- Sr2PtTiO6 [P21/c], at 600 K: DFT (r2SCAN) median free path of the heat carriers 4.9 nm, median velocity of the phonons responsible for heat conduction 2.9 km/s, median lifetime of heat-carrying phonons 1.8 ps